DFT results

When the (10$\bar{1}$0) surface of K$_{2}$Pb$_{2}$Si$_{2}$O$_{7}$ in P$\bar{3}$ (14.9 Å film) is calculated with DFT (r2SCAN), the IP is 4.9 eV.
When an aluminum-on-indium substitution (Al$_\text{In}$) in wurtzite indium nitride in P6$_{3}$mc (1 in 18) is calculated with DFT (r2SCAN), the substitution energy E$_{sub}$ is -2.7 eV.